Mo$_{4}$Al$_{3}$Pt [Cmm2, orthorhombic] / r2SCAN meta-GGA / density 9.014 g/cm³ / mean distance to the nearest neighbour 2.627 Å / lattice constant a 5.394 Å / lattice constant b 9.074 Å / lattice constant c 4.967 Å / mean distance from the Al site to its 12 nearest neighbours 2.784 Å